DFT results

Formula  Case  Theory  Vertical displacement of Si<sub>2</sub>HF<sub>3</sub> at 10.3 fs [Å]  Vertical displacement of Si<sub>2</sub>HF<sub>3</sub> at 20.8 fs [Å]  Vertical displacement of Si<sub>2</sub>HF<sub>3</sub> at 31.3 fs [Å]  Vertical displacement of Si<sub>2</sub>HF<sub>3</sub> at 41.8 fs [Å]  Vertical displacement of Si<sub>2</sub>HF<sub>3</sub> at 55.3 fs [Å]  Vertical displacement of Si<sub>2</sub>HF<sub>3</sub> at 67.3 fs [Å]
HF-treated Si(111) (starting termination of one H per top Si, uptake of 2.6 HF per nm²)  recoil ejection of Si2HF3 from the surface, single trajectory, recoil energy 15.97 eV, whole Si<sub>2</sub>HF<sub>3</sub> group kicked along the outward surface normal, 2 Si–Si bonds to the surface, group's Si atom 2.96 Å below the topmost atom, 1.15 nm² cell, 0 K  r2SCAN molecular dynamics  0.530  1.05  1.54  2.00  2.55  3.01